CdCs2Hg2Te4 (space group Ibam, No. 72) by HSE06 → calculated bandgap energy 2.09 eV
wurtzite-derived Mg2N3Sb (space group Cmc21, No. 36) by r²SCAN+rVV10 → density ρ 4.38 g cm⁻³, cohesive energy of the solid 4.05 eV per atom
MgPtSi (space group Pnma, No. 62) by r2SCAN → shear modulus G 44 GPa, elastic modulus 118 GPa
Br3ClK2Pd (space group Amm2, No. 38) by r²SCAN+rVV10 → calculated bandgap energy 1.36 eV